Calculations on Nb substituting for Ta in TaPt2Ni (Pmmn) (1 in 8) with BEEF-vdW yield an electronic DOS in a window of about ±0.4 eV centered on the Fermi energy of 0.551 states/eV per atom.